Task: estimate the r2SCAN+rVV10 result for the etch step (*Ge)(*GeH)GeF2 + HF(g) → (*GeH)GeF3 + *GeH (HF breaking the Ge-Ge back bond; once the site has reacted with 1 HF) on Ge(110), with one H on each top Ge atom (1.36 nm² cell).
Answer: change in outward dipole moment per cell from the initial surface to the transition state -0.14 e Å, TS Hirshfeld charge (reacting F atom) -0.10 e, TS Hirshfeld charge (reacting H atom) 0.07 e and outward supercell dipole with surface-bound products minus that of the starting surface -0.37 e Å